DFT results

DFT-r2SCAN run on ThHg₂ [P6₃/mmc] finished: quadrupole coupling size (Hg) = 100 MHz, highest NQR line (Hg) = 50.2 MHz
r2SCAN+rVV10 run on Na3USn2Se6 [C2/m] finished: energy above hull = 10 meV/atom
DFT-r2SCAN run on Ca₃La₄Co₂ [C2/m] finished: resistivity times mean free path along worst axis = 61.1 ×10⁻¹⁶ Ω m²
r2SCAN with spin–orbit coupling run on ZnV₂Se₄ [I4₁/amd] finished: magnetic anisotropy constant = -0.77 MJ/m³, magnetic anisotropy energy = -0.36 meV per magnetic atom
r2SCAN with HSE06 band edges run on Mg6GeO8 [Fm-3m], interstitial O, in the growth that favours it most finished: formation energy with Fermi level at valence band top (charge +2) = 0.81 eV
DFT-r2SCAN run on NaFeIO₆ [P312] finished: net moment = 0.2 μB per atom
r2SCAN+rVV10 run on RbK6O2 [P-1] finished: nearest neighbours (K–O) = 2.55 Å, nearest neighbours (Rb–K) = 4.76 Å
DFT-r2SCAN run on Ca4Pd7Au6 [Im-3m] finished: field gradient Vzz (Au) = -19.3 ×10²¹ V/m², field gradient's asymmetry (Au) = 0.00, quadrupole coupling size (Au) = 256 MHz, highest NQR line (Au) = 128 MHz
r2SCAN shifted to the HSE06 gap run on EuSc₂Se₄ [Pnma] finished: onset of direct absorption at 10 per μm = 1.88 eV
DFT-r2SCAN run on HfTiAuIn [P4mm] finished: field gradient Vzz (Hf) = 11.1 ×10²¹ V/m², quadrupole coupling size (Hf) = 906 MHz, highest NQR line (Hf) = 194 MHz
r2SCAN with HSE06 band edges run on zircon-type bismuth orthovanadate, interstitial O, in the growth that favours it most finished: formation energy with Fermi level at valence band top (charge -1) = 4.64 eV
r2SCAN with HSE06 band edges run on MgHfN2 [I41/amd], O on N's site, in the growth that favours it most (remark: further charges may be stable) finished: formation energy with Fermi level at valence band top (charge +1) = -1.38 eV, formation energy with Fermi level at valence band top (charge 0) = 0.40 eV